When an As vacancy plus H close to the interface between Al$_2$O$_3$ and the cation-terminated (001) face of In$_{0.5}$Ga$_{0.5}$As (7.9 Å into the In0.5Ga0.5As from interface 1, the upper cation-terminated (001) face of In0.5Ga0.5As against Al2O3) is calculated with r2SCAN (remark: one site in one model; one charge is only metastable; the same calculation in HSE06 missed its lab check), the transition level above valence band of In0.5Ga0.5As (+2/0) is -0.10 eV and the transition level above valence band of In0.5Ga0.5As (+1/0) is -0.35 eV.
We ran TASK on vacant Ga site near the interface of pseudomorphic In$_{0.5}$Ga$_{0.5}$As on InP(001) (8.1 Å into the In0.5Ga0.5As from interface 1, at a site bonded to 4 As) (remark: one site in one model; a metastable level in HSE06; the same calculation in HSE06 missed its lab check) and found that its transition level above valence band of In0.5Ga0.5As (-2/-3) is 0.51 eV.